First-principles data

HSE06 + Boltzmann transport with a constant relaxation time predicts that LaIr2 in Fd-3m (r2SCAN structure) (remark: the same calculation in r2SCAN missed its lab check on Hall coefficients for a constant mean free path) has an ordinary weak-field Hall coefficient at 295 K (negative if electron-like) of -8.64 ×10⁻¹⁰ m³/C.